Calculations on N on S's site in 1T-ZrS2 in P-3m1 (in the growth that favours it most) with r²SCAN+rVV10 with HSE06 band edges yield an E_form (E_F at midgap) of 1.19 eV.

Calculations on O_i in α-Li3BO3 (in the growth that favours it most) with r²SCAN with HSE06 band edges (remark: further charges may be stable) yield an E_form (E_F at midgap) of 1.71 eV.

With r²SCAN+rVV10 with HSE06 band edges, we obtain for Se_Cd in cubic ordered CdTe0.75Se0.25 in No. 215 (in the growth that favours it most) an E_form (E_F at midgap) of 1.76 eV.

Calculations on v_H in tetragonal Ba2YHO3 in No. 129 (in the growth that favours it most) with r²SCAN with HSE06 band edges yield an E_form (E_F at midgap) of -0.78 eV.

With r²SCAN with HSE06 band edges, we obtain for N_O in triclinic Bi6Ti3TeO18 in No. 1 (site 1a at 0.39 0.36 0.41, in the growth that favours it most) an E_form (E_F at midgap) of 3.89 eV.

With r²SCAN with HSE06 band edges, we obtain for Pr_Zn in monoclinic ZnTi(BO3)2 in No. 14 (in the growth that favours it most) (remark: further charges may be stable) an E_form (E_F at midgap) of 0.17 eV.

Calculations on Si_P in monoclinic IrP2 in No. 14 (site 4e at 0.34 0.62 0.13, in the growth that favours it most) with r²SCAN with HSE06 band edges yield an E_form (E_F at midgap) of 0.58 eV.

Calculations on F on S's site in Ag2SnSeS2 in Cmc21 (in the growth that favours it most) with r²SCAN+rVV10 with HSE06 band edges yield an E_form (E_F at midgap) of 0.88 eV.

With r²SCAN with HSE06 band edges, we obtain for Sb on Ga's site in wurtzite GaN in P63mc (in the growth that favours it most) (remark: further charges may be stable) an E_form (E_F at midgap) of 2.96 eV.

With r²SCAN+rVV10 with HSE06 band edges, we obtain for N_Se in cristobalite-like GeSe2 in No. 122 (in the growth that favours it most) (remark: further charges may be stable) an E_form (E_F at midgap) of 2.38 eV.

With r²SCAN+rVV10 with HSE06 band edges, we obtain for Tb on Sc's site in Rb2TbScTe4 in P2/m (in the growth that favours it most) an E_form (E_F at midgap) of 0.01 eV.

Calculations on S on As's site in BeAs2 in C2/c (site 8f at 0.17 0.06 0.93, in the growth that favours it most) with r²SCAN with HSE06 band edges yield an E_form (E_F at midgap) of 1.92 eV.